Calculated properties

We ran RPBE//r2SCAN+rVV10 on the etch step (*O)SiF3 + CH3F(g) → *OCH3 + SiF4(g) (CH3F breaking the last Si-O back bond; once the site has reacted with 1 HF) on low-quartz SiO2 (0001) surface covered with geminal silanols at 9.7 OH groups per nm² (1.44 nm² surface cell) (remark: not checked against measurements) and found that its adsorption energy before reaction (negative if bound) is -0.04 eV and its reaction energy (from the separated reactants to the separated products, at the best site found) is -0.39 eV.